DFT results

Q: What does DFT (r2SCAN) give for LiLa3Rh8 (R3m)?
A: The magnetic moment is 0.00 μB per atom.

Task: estimate the DFT (r2SCAN) result for InMoO (P-421m).
Answer: magnetic moment 0.01 μB per atom

Q: What does r2SCAN+rVV10 give for Fe2SBr2 (P21/m)?
A: The calculated band gap is 0.58 eV.

Task: estimate the r2SCAN+rVV10 result for Cu4SnTe4 (P2/m).
Answer: density 6.64 g/cm³, energy above competing phases 36 meV/atom, cohesive energy 3.43 eV/atom and states at Fermi level 0.31 per eV per atom

Task: estimate the DFT (r2SCAN) result for Tc2FeAl (P4/mmm).
Answer: formation energy -0.18 eV per atom

Task: estimate the r2SCAN+U result for YCoMnF7 (P21/c).
Answer: largest atomic moment 4.26 μB and lead of parallel spins over the best other order -16 meV per magnetic atom

Q: What does DFT (r2SCAN) give for Nb3In (P4/mmm)?
A: The density is 8.67 g/cm³, the cohesive energy is 5.51 eV/atom and the states at Fermi level is 0.542 per eV per atom.

Q: What does DFT (r2SCAN) give for TiCrSn4 (F222)?
A: The formation energy is -0.03 eV per atom.

Q: What does r2SCAN+rVV10 give for V2MoO8 (Pmmn)?
A: The magnetic moment is 0.00 μB per atom.

Q: What does DFT (r2SCAN) give for Ca5LaCo6N6 (P21/m)?
A: The density is 4.71 g/cm³, the energy above competing phases is 32 meV/atom, the cohesive energy is 4.70 eV/atom and the states at Fermi level is 0.34 per eV per atom.

Q: What does the RPA on formation and cohesion (on r2SCAN's orbitals) give for YAgO2 (P63/mmc)?
A: The cohesive energy by the RPA is 5.48 eV per atom and the formation energy by the RPA is -2.50 eV per atom.

Task: estimate the evGW0 from r2SCAN result for lithium metathiogermanate (Cmc21).
Answer: least direct gap by evGW0 4.85 eV